Within r2SCAN, the asymmetric 33.6° grain boundary (-2 -13 5)/(-3 -3 2) (Σ33) in bcc Mo is found to have an excess volume per unit area of 0.24 Å and a nearest-neighbour Mo–Mo spacing (minimum) of 2.50 Å.